rev-vdW-DF2 gives Ni(CO)4* on Al/Ni-terminated NiAl(110) precovered with 5.3 CH3/nm² (0.94 nm² surface supercell) (remark: this method missed its lab check on clean surfaces; the layer rearranges into a lower form than its reference) an adsorbate binding energy (negative = attractive) of -0.45 eV.